BLYP run on YRu2RhB2 (space group Cmmm) finished: density of states N(E) averaged over approximately E_F ± 0.2 eV = 0.574 states/eV per atom
HSE12s run on BaGeN (space group R-3m) finished: density of states N(E) averaged over approximately E_F ± 0.2 eV = 0.921 states/eV per atom
r²SCAN+SOC run on NbPt2Ag (space group P4/mmm) finished: density of states N(E) averaged over approximately E_F ± 0.2 eV = 0.644 states/eV per atom, Fermi velocity averaged over the Fermi surface = 3.934 10⁵ m/s
HSE run on TiSe (space group P63/mmc), uniaxially strained by -0.5% along [0001] finished: density of states N(E) averaged over approximately E_F ± 0.2 eV = 0.365 states/eV per atom, Fermi velocity averaged over the Fermi surface = 2.945 10⁵ m/s, total energy per atom referenced to zero strain = 0.354 meV per atom, uniaxial normal stress (compression negative) = -1.100 GPa
r²SCAN run on LuScZnIn (space group I4/mmm) finished: density of states N(E) averaged over approximately E_F ± 0.2 eV = 0.619 states/eV per atom
SOGGA run on Ni6In2N (space group Fm-3m) (remark: doubtful: the average over energy may be far from the value at the Fermi level itself, and can even change the other way) finished: density of states N(E) averaged over approximately E_F ± 0.2 eV = 0.660 states/eV per atom
MS1 run on Ti3MoC2N2 (space group P4mm) finished: density of states N(E) averaged over approximately E_F ± 0.2 eV = 0.413 states/eV per atom
r²SCAN run on HgGaS2 (space group I4/mcm), on the lattice of InGaS2 finished: density of states N(E) averaged over approximately E_F ± 0.2 eV = 0.299 states/eV per atom
r²SCAN run on Hf2Ta2CN3 (space group P4mm) finished: density of states N(E) averaged over approximately E_F ± 0.2 eV = 0.311 states/eV per atom
vdW-DF-cx run on IrSnSe4 (space group C2/m), (100) biaxial strain, ε = -1.6% finished: density of states N(E) averaged over approximately E_F ± 0.2 eV = 0.639 states/eV per atom, total energy per atom referenced to zero strain = 5.621 meV per atom, average in-plane normal stress (+ tensile, − compressive) = -2.291 GPa
DFT-LDA run on Cd2NF (space group I41/amd) finished: density of states N(E) averaged over approximately E_F ± 0.2 eV = 0.105 states/eV per atom
r²SCAN+rVV10+SOC run on TaHfS3Se (space group P3m1), at the lattice parameters of VHfS3Se finished: density of states N(E) averaged over approximately E_F ± 0.2 eV = 0.394 states/eV per atom